DFT results

amorphous In-Ga oxide (In:Ga = 3:1), In atom (with a share of the trapped electrons; neighbours O at 2.19, 2.24, 2.27, 2.58 and 2.64 Å; nearest metal In at 3.08 Å; 1.48 Å from the defect) at an O vacancy (charge 0; the missing O was bonded to 3 In and 1 Ga; nearest metals In at 1.5 Å, In at 2.4 Å, Ga at 2.5 Å, In at 2.6 Å and In at 2.8 Å); LAK on r2SCAN geometries (remark: such values missed their lab check, which had only other elements; a learned potential made the glass; it may ionize in a larger cell; includes a lasting rearrangement of the glass); ¹¹⁵In NMR quadrupolar coupling parameter C_Q 242 MHz; EFG asymmetry parameter η 0.57
non-crystalline In-Ga oxide of metal composition In:Ga = 1:1, In atom (bonded to 5 O; to 4 O without the defect; 3.93 Å from the defect) at interstitial H (charge -1; as H on metal; nearest metals In at 1.8 Å, In at 2.0 Å, Ga at 3.1 Å, Ga at 3.5 Å and Ga at 3.7 Å); LAK on r2SCAN geometries (remark: such values missed their lab check, which had only other elements; a learned potential made the glass; usually not the lowest form at this charge); ¹¹⁵In NMR quadrupolar coupling parameter C_Q -225 MHz
non-crystalline In-Zn oxide of metal composition In:Zn = 1:3, In atom (bonded to 5 O; 3.69 Å from the defect) (the higher in coupling of 2 such) at an O vacancy with one H 3.9 Å away (charge -1; as H on metal; the missing O was bonded to 1 In and 3 Zn; the metals nearest to the vacant site are Zn at 1.5 Å, Zn at 1.7 Å, Zn at 1.8 Å, Zn at 2.6 Å and Zn at 2.9 Å); r2SCAN (remark: such values missed their lab check, which had only other elements; a learned potential made the glass; metals trap two of the electrons, and in HSE06 such forms are almost never as stable as charge +1); ¹¹⁵In NMR quadrupolar coupling parameter C_Q 276 MHz; EFG asymmetry parameter η 0.47
a-In2O3, In atom (bonded to 5 O at 2.06 to 2.36 Å), quenched sample no. 6, free of defects; LAK on r2SCAN geometries (remark: such values missed their lab check, which had only other elements; a learned potential made the glass); ¹¹⁵In NMR quadrupolar coupling parameter C_Q -298 MHz
non-crystalline In-Zn oxide of metal composition In:Zn = 5:1, In atom (bonded to 5 O at 2.04 to 2.18 Å), quenched sample no. 5, free of defects; r2SCAN with semicore states (remark: such values missed their lab check, which had only other elements; a learned potential made the glass); ¹¹⁵In NMR quadrupolar coupling parameter C_Q 186 MHz
amorphous In-Ga-Zn oxide (In:Ga:Zn = 1:3:6), In atom (bonded to 5 O and 1 H; to 6 O without the defect; 2.30 Å from the defect) at an O vacancy holding one H (charge +1; as H on metal; the missing O was bonded to 3 In and 1 Zn; nearest metals In at 2.2 Å, In at 2.5 Å, Zn at 2.5 Å, In at 2.5 Å and In at 3.0 Å); HSE06 on r2SCAN geometries (remark: such values missed their lab check, which had only other elements; a learned potential made the glass; the sign means little, as η is near 1); ¹¹⁵In NMR quadrupolar coupling parameter C_Q 198 MHz
non-crystalline In-Zn oxide of metal composition In:Zn = 2:1, In atom (bonded to 6 O; 3.19 Å from the defect) at interstitial H (charge -1; as H on metal; nearest metals Zn at 1.7 Å, In at 1.9 Å, In at 2.7 Å, In at 3.1 Å and In at 3.2 Å); HSE06 on r2SCAN geometries (remark: such values missed their lab check, which had only other elements; a learned potential made the glass; usually not the lowest form at this charge); ¹¹⁵In NMR quadrupolar coupling parameter C_Q 201 MHz
amorphous In-Ga-Zn oxide (In:Ga:Zn = 2:1:3), In atom (bonded to 6 O; 3.37 Å from the defect) at interstitial H (charge -1; as a hydroxyl; nearest metals Zn at 2.3 Å, Zn at 2.4 Å, Ga at 2.7 Å, Zn at 2.9 Å and Ga at 3.0 Å); HSE06 on r2SCAN geometries (remark: such values missed their lab check, which had only other elements; a learned potential made the glass; it may ionize in a larger cell; metals trap two of the electrons, and in HSE06 such forms are almost never as stable as charge +1); ¹¹⁵In NMR quadrupolar coupling parameter C_Q -218 MHz